First-principles data

* the gas-phase oxidative addition Rh(hfac)(CO)2 + HI → RhH(hfac)I(CO)2, hfac: hexafluoroacetylacetonate: ωB97X-D3(BJ) r_I–H (broken bond, product geometry) 2.89 Å, Mayer bond order (MBO) of the cleaved I–H bond in the product 0.03, length of the newly formed Rh–I bond in the product 2.59 Å, Mayer bond order of the new Rh-I bond in the product 0.93, length of the newly formed Rh–H bond in the product 1.52 Å, Mayer bond order of the new Rh-H bond in the product 0.89